Calculated properties

Compound, Space group, Case, Method, Result
TaMoNb4W10, #38, -, SOGGA, calculated band gap 0.00 eV
In2GaP2Sb, Imm2, "(010) surface, 6.3 Å film", r2SCAN+D3(BJ), γ_surf 0.88 J m-2
(101)-oriented MoPt3Cu2 surface, #123, 5.3 Å film, r2SCAN, electronic density of states near the Fermi level (within about 0.2 eV) 0.690 states/eV per atom
Mg4Ta3MnN8, R-3m, "neutral Mn-on-Ta antisite, 32-atom cell, from the pure elements", PET-OMat-S (machine-learned potential), E_f 2.11 eV